DFT results

crystal	symmetry	theory	result
Cu2ZrTeS2	C2/m	r2SCAN shifted to the HSE06 gap	refractive index at long wavelengths 3.41; electronic permittivity 11.6; refractive index at 589 nm 3.77; birefringence at long wavelengths 0.516; birefringence at 589 nm 0.870; onset of direct absorption at 1 per μm 0.89 eV
Na4Ru(NO2)6·H2O	C2/c	r2SCAN shifted to the HSE06 gap	refractive index at long wavelengths 1.79; electronic permittivity 3.19; refractive index at 589 nm 1.85; birefringence at long wavelengths 0.078; birefringence at 589 nm 0.085; Abbe number 15
Rb2FeI4	P21	r2SCAN+U+rVV10 shifted to the HSE06 gap	refractive index at long wavelengths 1.84; electronic permittivity 3.38; refractive index at 589 nm 1.89; birefringence at long wavelengths 0.017; birefringence at 589 nm 0.018; Abbe number 20
Na2MnGeCl6	R3	r2SCAN+U shifted to the HSE06 gap	refractive index at long wavelengths 1.87; electronic permittivity 3.51; refractive index at 589 nm 1.93; birefringence at long wavelengths 0.001; birefringence at 589 nm 0.001; Abbe number 21
BaTi8O16	P-1	r2SCAN+U shifted to the HSE06 gap	refractive index at long wavelengths 2.37; electronic permittivity 5.62; refractive index at 589 nm 1.88; birefringence at long wavelengths 0.416; birefringence at 589 nm 0.357; onset of direct absorption at 1 per μm 1.29 eV
Y2HfO5	Pnma	r2SCAN shifted to the HSE06 gap	refractive index at long wavelengths 1.93; electronic permittivity 3.71; refractive index at 589 nm 1.96; birefringence at long wavelengths 0.004; birefringence at 589 nm 0.006; Abbe number 45
CsLi3Ca4Br12	Im-3	r2SCAN+rVV10 shifted to the HSE06 gap	refractive index at long wavelengths 1.77; electronic permittivity 3.14; refractive index at 589 nm 1.80; Abbe number 34; onset of direct absorption at 1 per μm 5.91 eV; theoretical onset above band gap 0.12 eV
Ta8O13(SO4)8	R-3	r2SCAN shifted to the HSE06 gap	refractive index at long wavelengths 1.83; electronic permittivity 3.37; refractive index at 589 nm 1.90; birefringence at long wavelengths 0.012; birefringence at 589 nm 0.032; onset of direct absorption at 1 per μm 2.18 eV
TlFeO2Br2	Pmm2	r2SCAN+U+rVV10 shifted to the HSE06 gap	refractive index at long wavelengths 2.28; electronic permittivity 5.19; refractive index at 589 nm 2.48; birefringence at long wavelengths 0.172; birefringence at 589 nm 0.200; onset of direct absorption at 1 per μm 2.75 eV
FeAsP	P2_1/c	r2SCAN shifted to the HSE06 gap	refractive index at long wavelengths 3.95; electronic permittivity 15.6; refractive index at 589 nm 4.79; birefringence at long wavelengths 0.264; birefringence at 589 nm 0.793; onset of direct absorption at 1 per μm 1.86 eV
MgMn2F6	R-3	r2SCAN+U shifted to the HSE06 gap	refractive index at long wavelengths 1.39; electronic permittivity 1.92; refractive index at 589 nm 1.39; birefringence at long wavelengths 0.001; birefringence at 589 nm 0.001; Abbe number 82
NaLi2AlF6	R3	r2SCAN shifted to the HSE06 gap	refractive index at long wavelengths 1.36; electronic permittivity 1.84; refractive index at 589 nm 1.36; birefringence at long wavelengths 0.001; birefringence at 589 nm 0.001; Abbe number 140
InGaS3	P1	r2SCAN+rVV10 shifted to the HSE06 gap	refractive index at long wavelengths 2.48; electronic permittivity 6.17; refractive index at 589 nm 2.67; birefringence at long wavelengths 0.070; birefringence at 589 nm 0.129; onset of direct absorption at 1 per μm 1.86 eV
PtSnS	Pca2_1	r2SCAN shifted to the HSE06 gap	refractive index at long wavelengths 3.99; electronic permittivity 15.9; refractive index at 589 nm 4.76; birefringence at long wavelengths 0.035; birefringence at 589 nm 0.079; onset of direct absorption at 1 per μm 1.47 eV
C12H18	P-1	r2SCAN+rVV10 shifted to the HSE06 gap	refractive index at long wavelengths 1.74; electronic permittivity 3.02; refractive index at 589 nm 1.78; birefringence at long wavelengths 0.255; birefringence at 589 nm 0.291; Abbe number 27
SrPaNb2O8	I-4	r2SCAN shifted to the HSE06 gap	refractive index at long wavelengths 2.08; electronic permittivity 4.34; refractive index at 589 nm 2.18; birefringence at long wavelengths 0.057; birefringence at 589 nm 0.045; onset of direct absorption at 1 per μm 2.33 eV